{"compound": "the reaction Al(CH3)2ClI* → Al(CH3)ClI* + CH3* on Al/Sc-terminated Al3Sc(111)", "method": "harmonic transition-state theory on optB88-vdW//rev-vdW-DF2", "remark": "the same calculation in rev-vdW-DF2 missed its lab check on barriers; a lower path, on which other bonds change too, may exist; the saddle is mainly another motion than the bond's breaking", "log10(kf/s⁻¹) at 200 °C": 0.3, "log10(kf/s⁻¹) at 300 °C": 2.2, "log10(kf/s⁻¹) at 400 °C": 3.6, "log10(k_rev/s⁻¹) at 300 °C, per site at unit coverages": 0.3}
{"compound": "the reaction Al(EtCp)(CH3)* → Al(CH3)* + (EtCp)* on Al-terminated RuAl(100)", "method": "harmonic transition-state theory on RPBE//rev-vdW-DF2", "remark": "only an estimate, as no saddle converged", "log10(kf/s⁻¹) at 200 °C": 4.8, "log10(kf/s⁻¹) at 300 °C": 6.3, "log10(kf/s⁻¹) at 400 °C": 7.4, "log10(k_rev/s⁻¹) at 300 °C, per site at unit coverages": 5.6}
{"compound": "surface reaction Al(CH2CHCH2)Cl_ads → AlCl_ads + CH2CHCH2_ads at the Al/Ni-terminated (110) surface of NiAl", "method": "harmonic transition-state theory on optB88-vdW//rev-vdW-DF2", "remark": "the same calculation in rev-vdW-DF2 missed its lab check on barriers; the saddle has no imaginary mode on a rigid slab", "log10(kf/s⁻¹) at 200 °C": 6.7, "log10(kf/s⁻¹) at 300 °C": 7.5, "log10(kf/s⁻¹) at 400 °C": 8.1, "log10(k_rev/s⁻¹) at 300 °C, per site at unit coverages": 10.5}
{"compound": "the reaction HfI3* → HfI2* + I* on Si-terminated HfSi(210) (axes b < c < a)", "method": "harmonic transition-state theory on rev-vdW-DF2", "remark": "this method missed its lab check on barriers", "log10(kf/s⁻¹) at 200 °C": 6.9, "log10(kf/s⁻¹) at 300 °C": 7.8, "log10(kf/s⁻¹) at 400 °C": 8.5, "log10(k_rev/s⁻¹) at 300 °C, per site at unit coverages": 12.7}
{"compound": "surface reaction SiHCl_ads → SiH_ads + Cl_ads on single-crystal Ru(0001)", "method": "harmonic transition-state theory on optB88-vdW//rev-vdW-DF2", "remark": "the same calculation in rev-vdW-DF2 missed its lab check on barriers; the barrier may be far too high, as the path may not begin at the reactant's lowest pose", "log10(kf/s⁻¹) at 200 °C": 9.0, "log10(kf/s⁻¹) at 300 °C": 9.6, "log10(kf/s⁻¹) at 400 °C": 10.1, "log10(k_rev/s⁻¹) at 300 °C, per site at unit coverages": 6.2}
{"compound": "elementary step AlCl3* → AlCl2* + Cl* at the Al/Rh-terminated (110) surface of RhAl", "method": "harmonic transition-state theory on rev-vdW-DF2", "remark": "this method missed its lab check on barriers; it probably has a faster way to split", "log10(kf/s⁻¹) at 200 °C": 12.9, "log10(kf/s⁻¹) at 300 °C": 12.9, "log10(kf/s⁻¹) at 400 °C": 12.8, "log10(k_rev/s⁻¹) at 300 °C, per site at unit coverages": 11.1, "log10 of the reactive sticking coefficient at 300 °C": 0.0}
{"compound": "*CHCHCHC + *O → *CCHCHC + *OH on Rh(111)", "method": "harmonic transition-state theory on optB88-vdW//rev-vdW-DF2", "remark": "the same calculation in rev-vdW-DF2 missed its lab check on barriers", "common logarithm of the rate constant of the forward reaction in s⁻¹ per site, at 200 °C and unit coverages": -0.3, "common logarithm of the rate constant of the forward reaction in s⁻¹ per site, at 300 °C and unit coverages": 2.1, "common logarithm of the rate constant of the forward reaction in s⁻¹ per site, at 400 °C and unit coverages": 3.8, "log10(k_rev/s⁻¹) at 300 °C, per site at unit coverages": 2.1}
{"compound": "elementary step cyclo[C(CHCH3)CHCHCHCHCH]* + O* -> cyclo[C(CHCH2)CHCHCHCHCH]* + OH* on the Mo(110) surface", "method": "harmonic transition-state theory on optB88-vdW//rev-vdW-DF2", "remark": "the same calculation in rev-vdW-DF2 missed its lab check on barriers", "common logarithm of the rate constant of the forward reaction in s⁻¹ per site, at 200 °C and unit coverages": 1.5, "common logarithm of the rate constant of the forward reaction in s⁻¹ per site, at 300 °C and unit coverages": 3.5, "common logarithm of the rate constant of the forward reaction in s⁻¹ per site, at 400 °C and unit coverages": 5.0, "log10(k_rev/s⁻¹) at 300 °C, per site at unit coverages": 7.7}